{"formula": "the gas-phase dissociative ionization e⁻ + TaClBr4 → TaBr4⁺ + Cl + 2 e⁻", "xc": "CCSD(T)//ωB97X-D3(BJ)", "remark": "not checked against measurements", "Eth (thermochemical, 0 K) [eV]": 10.36}
{"formula": "HfO2", "sg": "P42/nmc", "case": "Ag on Hf's site, with the pure elements as reservoirs", "xc": "HSE", "remark": "a hybrid suits this metal reservoir poorly; not checked against measurements", "formation energy ΔEf with the Fermi level at the center of the bandgap [eV]": 9.81, "thermodynamically stable charge state at EF = E_VBM + Eg/2 [e]": -3, "formation energy at the VBM for charge state +1 [eV]": 11.73, "formation energy at the VBM for charge state -2 [eV]": 16.96, "formation energy at the VBM for charge state -3 [eV]": 19.31, "formation energy at the VBM for charge state -4 [eV]": 25.14}
{"formula": "β-gallium oxide", "case": "S on the O site, three-coordinated O site next to two octahedral Ga, defect charge +2, S relaxed away from the ideal site", "xc": "HSE", "S–Ga distance for the 3rd nearest Ga atom among the neighbors of S and of its initial site [Å]": 2.68, "S–Ga bond-stretching force constant (3rd closest Ga atom among the neighbours of S and of its original site) [eV/Å²]": 1.8}
{"formula": "gallium nitride", "case": "vacant Ga site adjacent to Mg on the Ga site, spin magnetic moments of 1 and 0 μB in charge states +1 and 0, respectively", "xc": "HISS", "remark": "such values missed their lab check", "vertical luminescence energy for conduction-band electron capture, initial defect charge +1 [eV]": 1.79, "vertical electron photoionization energy of the defect in charge state 0 [eV]": 3.28, "classical (Franck-Condon) emission energy for radiative hole capture at charge 0 [eV]": 0.78, "vertical hole photoionization energy of the defect in charge state +1 [eV]": 2.27}